First-principles data

ordered Zr0.5Ti1.5CS in P3m1, (11-20) facet, 6.5 Å thick by PET-OMat-S (machine-learned potential) -> γ_surf 2.08 J/m2